DFT results

[r2SCAN] SnGe₁₁ (C222, No. 21), point defect Ga_{Sn}, 1 in every 4 substituted: lattice constant a = 5.730 Å, lattice constant b = 17.19 Å, lattice constant c = 5.739 Å, mean distance from the doped site to its 4 nearest neighbours = 2.436 Å, change in volume per atom = -1.040 %
[r2SCAN] Nb₈As₃P₅ (Cmm2, No. 35): lattice constant a = 6.761 Å, lattice constant b = 6.772 Å, lattice constant c = 11.58 Å
[r2SCAN] Mg3Zn5S8 (P3m1), As substituting for S (site 5 of 8), 1 in 24: lattice constant a = 3.877 Å, lattice constant c = 25.65 Å, mean distance from the doped site to its 4 nearest neighbours = 2.560 Å, change in volume per atom = 0.821 %
[r2SCAN] Ga₂AsSb (P1, No. 1), point defect Sn_{As} (site 2 of 2), 1 in every 8 substituted: lattice constant a = 4.197 Å, lattice constant b = 7.256 Å, lattice constant c = 7.252 Å, mean distance from the doped site to its 4 nearest neighbours = 2.597 Å, change in volume per atom = 1.485 %
[r2SCAN] Ti₂In₂AgAl₃ (Pmmm, No. 47): lattice constant a = 4.057 Å, lattice constant b = 4.152 Å, lattice constant c = 8.270 Å, density = 6.130 g/cm³, mean distance to the nearest neighbour = 2.846 Å, mean distance from Ag to its 12 nearest neighbours = 2.933 Å
[r2SCAN] Sc₂GaAl₂N₅ (R3m, No. 160), point defect Hg_{Al} (site 2 of 2), 1 in every 8 substituted: lattice constant a = 3.064 Å, lattice constant c = 36.98 Å, mean distance from the doped site to its 6 nearest neighbours = 2.267 Å, change in volume per atom = 2.959 %
[PBEsol] Ba₄PtP, (001)-oriented film, ≈10-Å-thick layer, indices in the ordered crystal's lattice basis: lattice constant a = 9.139 Å, lattice constant b = 18.44 Å, mean distance to the nearest neighbour = 3.046 Å, height between the outermost atoms = 6.747 Å
[r2SCAN] YbIr₂ (Fd3̄m, No. 227), point defect Lu_{Yb}, 1 in every 8 substituted: lattice constant a = 7.475 Å, mean distance from the doped site to its 16 nearest neighbours = 3.106 Å, change in volume per atom = 0.171 %